crystal	symmetry	case	method	theoretical ε(lowest unoccupied) − ε(highest occupied) [eV]
Ta2NbN3	R32	neutral N vacancy, 24-atom cell	rSCAN	0.000